Computed values

LiZn₂BS₄ (I4̄, No. 82) was studied in HSE06, where its calculated energy gap equals 3.94 eV.
zinc selenate (ZnSeO₄) (Pnma, No. 62) was studied in HSE06, where its calculated energy gap equals 4.52 eV.